DFT results

When MoF6 adsorbed on a full inhibitor layer of trimethoxy(propyl)silane (bound by Si(nPr)(OMe)3 + H* → SiC5H13O2* + CH4O; 2.8 per nm²) on amorphous SiO2 surface bearing 4.1 OH groups per nm² (1.45 nm² cell, gas at 10 Pa) is calculated with transition-state theory on rev-vdW-DF2//r2SCAN+rVV10 (remark: not checked against measurements; one patch of a glass that a learned potential made; the slab has a lower form; with estimated vibrations), the common logarithm of the fraction of sites occupied by the intact molecule at equilibrium at 400 °C, disregarding reactions is -10.7.
When RuO4 adsorbed on a full inhibitor layer of methanethiol (bound by MeSH → CH3S* + ½ H2; 6.3 per nm²) on clean Ru(0001) (1.57 nm² cell, gas at 10 Pa) is calculated with transition-state theory on r2SCAN+rVV10 (remark: not checked against measurements; the adsorbed precursor is ionized, so this holds only at about one per cell; with estimated vibrations), the common logarithm of the fraction of sites occupied by the intact molecule at equilibrium at 250 °C, disregarding reactions is 0.0.
We ran transition-state theory on r2SCAN+rVV10 on MoCl5 adsorbed on wurtzite CoO(0001) with 5.7 bridging OH per nm² (a model of cobalt's native oxide) (1.40 nm² cell, gas at 10 Pa) (remark: not checked against measurements; includes a rearrangement of the surface) and found that its common logarithm of the fraction of sites occupied by the intact molecule at equilibrium at 250 °C, disregarding reactions is 0.0.
We ran transition-state theory on r2SCAN+rVV10 on (cyclopentadienyl)tris(dimethylamido)hafnium adsorbed on a full inhibitor layer of methanethiol (bound by MeSH + OH* → CH3S* + H2O; 3.3 per nm²), less one molecule per cell, on amorphous HfO2 surface bearing 6.7 OH groups per nm² (1.19 nm² cell, gas at 10 Pa) (remark: not checked against measurements; one patch of a glass that a learned potential made; with estimated vibrations) and found that its common logarithm of the fraction of sites occupied by the intact molecule at equilibrium at 250 °C, disregarding reactions is -4.2.
When thiophene adsorbed on clean W(110) (1.13 nm² cell, gas at 10 Pa) is calculated with transition-state theory on r2SCAN+rVV10, the common logarithm of the fraction of sites occupied by the intact molecule at equilibrium at 250 °C, disregarding reactions is 0.0.
When MoCl5 adsorbed on a full inhibitor layer of bis(dimethylamino)dimethylsilane (bound by SiMe2(NMe2)2 → SiC6H17N2* + ½ H2; 2.0 per nm²), less one molecule per cell, on clean Mo(110) (1.54 nm² cell, gas at 10 Pa) is calculated with transition-state theory on optB88-vdW//r2SCAN+rVV10 (remark: not checked against measurements; its electronic state is in doubt; the inhibitors move aside, over an unknown barrier; with estimated vibrations), the common logarithm of the fraction of sites occupied by the intact molecule at equilibrium at 400 °C, disregarding reactions is 0.0.
We ran transition-state theory on r2SCAN+rVV10 on bis(ethylcyclopentadienyl)ruthenium adsorbed on a full inhibitor layer of pyridine (bound by pyridine → C5H4N* + ½ H2; 4.5 per nm²) on clean TiN (100) facet (1.78 nm² cell, gas at 10 Pa) (remark: not checked against measurements; with estimated vibrations) and found that its common logarithm of the fraction of sites occupied by the intact molecule at equilibrium at 250 °C, disregarding reactions is -8.4.
When bis(tert-butylimido)bis(dimethylamido)molybdenum adsorbed on a full inhibitor layer of ethanol (bound by EtOH + OH* → C2H5O* + H2O; 5.4 per nm²) on amorphous Al2O3 surface bearing 7.2 OH groups per nm² (1.11 nm² cell, gas at 10 Pa) is calculated with transition-state theory on rev-vdW-DF2//r2SCAN+rVV10 (remark: not checked against measurements; crowded by its periodic images; one patch of a glass that a learned potential made; the slab has a lower form; with estimated vibrations), the common logarithm of the fraction of sites occupied by the intact molecule at equilibrium at 250 °C, disregarding reactions is -9.2.
We ran transition-state theory on HSE06-D3(BJ)//r2SCAN+rVV10 on B2H6 adsorbed on hydrogen-terminated silicon (110) surface with one H atom on each topmost Si (1.25 nm² cell, gas at 10 Pa) (remark: not checked against measurements) and found that its common logarithm of the fraction of sites occupied by the intact molecule at equilibrium at 250 °C, disregarding reactions is -8.5.
When H2 adsorbed on β-Si3N4(0001) with 6.0 OH and 6.0 NH per nm², carrying the product of O-H* + MoF6 → O-MoF5* + HF (1.50 nm² cell, gas at 10 Pa) is calculated with transition-state theory on optB88-vdW//r2SCAN+rVV10 (remark: not checked against measurements; the slab has a lower form), the common logarithm of the fraction of sites occupied by the intact molecule at equilibrium at 250 °C, disregarding reactions is -7.6.
When bis(ethylcyclopentadienyl)ruthenium adsorbed on a full inhibitor layer of bis(dimethylamino)dimethylsilane (bound by SiMe2(NMe2)2 + H* → SiC4H12N* + C2H7N; 2.3 per nm²), less one molecule per cell, on hydroxylated monoclinic ZrO2(-111) with 4.5 bridging OH nm⁻² (1.33 nm² cell, gas at 10 Pa) is calculated with transition-state theory on r2SCAN+rVV10 (remark: not checked against measurements; with estimated vibrations), the common logarithm of the fraction of sites occupied by the intact molecule at equilibrium at 250 °C, disregarding reactions is -3.8.
When bis(dimethylamino)dimethylsilane adsorbed on OH-covered Cu2O(100) (5.6 bridging OH per nm²), a model for native Cu oxide (1.43 nm² cell, gas at 10 Pa) is calculated with transition-state theory on r2SCAN+rVV10 (remark: not checked against measurements), the common logarithm of the fraction of sites occupied by the intact molecule at equilibrium at 250 °C, disregarding reactions is -5.7.